First-principles data

Ac2ZnMnO6 (C2/m, #12) / DFT (r2SCAN) / highest spin moment of any atom: 2.631 μ_B
ordered Li2MnBr3.75Cl0.25 (Imm2, #44) / DFT (PBEsol) / highest spin moment of any atom: 4.475 μ_B
CsNiC3N3S3 (P2_1/c, #14) / BEEF-vdW / highest spin moment of any atom: 1.473 μ_B
K4HClBr2 (P2/m, #10), S dopant on a Cl site (SCl), 1 out of 4 / r²SCAN+D4 (remark: doubtful: differences from other cells or methods may come from unequal k-meshes, smearings or other settings) / highest spin moment of any atom: 0.837 μ_B